1. AuGdIn (P-62m): r²SCAN max. atomic spin moment ms 6.839 μB
2. Bi2FeAlO6 (R3), +6.75% shear strain between [1-100] and [0001]: GGA-PBEsol (remark: doubtful) hole effective mass mh* harmonically averaged over directions 2.653 m_e
3. ordered W0.5Mo0.5Si2 (P4/mmm), -1% strain applied along the [110] axis: GGA-PBEsol V/N 13 Å3/atom
4. 3C-SiC (F-43m), -3% biaxial strain in the (001) plane: PBE+D3 lowest optical phonon frequency at Γ (imaginary shown as negative) 814.1 cm⁻¹